Within r2SCAN, with independent particles, ZnBiAs (P1) (gap: HSE06) is found to have a layer thickness d (OD = 3, λ = 193 nm) of 54 nm, a film refractive index at 193 nm of 0.89 and an imaginary refractive index k of the film at 193 nm of 2.10. Within PBEsol, with independent particles, V12Ge3Sb (Pmmm) (gap: HSE06) is found to have a layer thickness d (OD = 3, λ = 193 nm) of 48 nm, a film refractive index at 193 nm of 1.88 and an imaginary refractive index k of the film at 193 nm of 2.19. Within r2SCAN, with independent particles, ErZrMn4Si4 (P4/mmm) (gap: HSE06) is found to have a layer thickness d (OD = 3, λ = 193 nm) of 50 nm, a film refractive index at 193 nm of 2.19 and an imaginary refractive index k of the film at 193 nm of 2.09. kesterite-type Cu2ZnGeTe4 (gap: HSE06) was studied in r2SCAN+rVV10, with independent particles, where its layer thickness d (OD = 3, λ = 193 nm) equals 48 nm, its film refractive index at 193 nm equals 1.67 and its imaginary refractive index k of the film at 193 nm equals 2.24. Sc2Cu5Al5 (Pmmm) (gap: HSE06) was studied in r2SCAN, with independent particles, where its layer thickness d (OD = 3, λ = 193 nm) equals 54 nm, its film refractive index at 193 nm equals 0.93 and its imaginary refractive index k of the film at 193 nm equals 2.10. Within r2SCAN, with independent particles, Ti3GeN (Cmcm) (gap: HSE06) is found to have a layer thickness d (OD = 3, λ = 193 nm) of 50 nm, a film refractive index at 193 nm of 2.03 and an imaginary refractive index k of the film at 193 nm of 2.09. Within r2SCAN, with independent particles, MnGa2 (P4/mmm) (gap: HSE06) is found to have a layer thickness d (OD = 3, λ = 193 nm) of 45 nm, a film refractive index at 193 nm of 1.37 and an imaginary refractive index k of the film at 193 nm of 2.43. Cu2HfGa (P6_3/mmc) (gap: HSE06) was studied in r2SCAN, with independent particles, where its layer thickness d (OD = 3, λ = 193 nm) equals 47 nm, its film refractive index at 193 nm equals 1.54 and its imaginary refractive index k of the film at 193 nm equals 2.30.